Calculated properties

Within ωB97X-D3(BJ), gaseous InHI2⁻ (doublet, anion of: hydridodiiodoindium) is found to have a In-H distance of 1.771 Å, a In-I distance (center to ligand) of 2.770 Å, a H-In-I angle of 107 degrees and a I-In-I angle of 106 degrees.
Within PBE0-D3(BJ), gaseous InH2(hmds) (hmds: bis(trimethylsilyl)amido) is found to have a In-H distance (centre to ligand) of 1.717 Å, a In-N distance (centre to ligand) of 2.057 Å, an intrinsic atomic orbital charge on the central In of 0.73 e and a Bader charge on the central In of 1.27 e.
Within ωB97X-D3(BJ), gaseous InHMe⁺ (singlet, cation of: hydrido(methyl)indium) is found to have a In-H distance (center to ligand) of 1.663 Å, a In-C distance of 2.074 Å and a C-In-H angle of 180 degrees.
gaseous InH3(NHMe2) was studied in PBE0-D3(BJ), where its In-H distance (centre to ligand) equals 1.740 Å, its In-N distance (centre to ligand) equals 2.370 Å, its intrinsic atomic orbital charge on the central In equals 0.39 e and its Bader charge on the central In equals 1.12 e.
Within ωB97X-D3(BJ), gaseous InHMe⁻ (singlet, anion of: hydrido(methyl)indium) is found to have a In-H distance (center to ligand) of 1.894 Å, a In-C distance of 2.286 Å and a C-In-H angle of 94 degrees.